Computed values

Q: What does r²SCAN give for melt-quenched amorphous Al2O3-MgO-SiO2 (molar ratio 43.9:44.6:11.5) (remark: a learned potential made the glass)?
A: The total dielectric constant (electronic + ionic) is 10.0.

Q: What does r²SCAN give for amorphous Ge15In7Se78 (remark: a learned potential made the glass)?
A: The total dielectric constant (electronic + ionic) is 10.4.

Task: estimate the r²SCAN result for melt-quenched amorphous Si0.69N0.09H0.22 (mass density 2.004 g cm⁻³) (remark: a learned potential made the glass).
Answer: total dielectric constant (electronic + ionic) 11.7

Q: What does r²SCAN give for amorphous In38Sn24Zn21Hf17 oxide (remark: a learned potential made the glass)?
A: The total dielectric constant (electronic + ionic) is 16.6.